First-principles data

Task: estimate the LAK on r2SCAN geometries result for an In atom (bonded to 5 O at 2.05 to 2.30 Å) in low-density amorphous structure of InGaZnO$_4$ at 5.24 grams per cubic centimetre (sample 8, generated by quenching, no defect introduced) (remark: such values missed their lab check, which had only other elements; a learned potential made the glass).
Answer: quadrupole coupling C_Q of ¹¹⁵In -75 MHz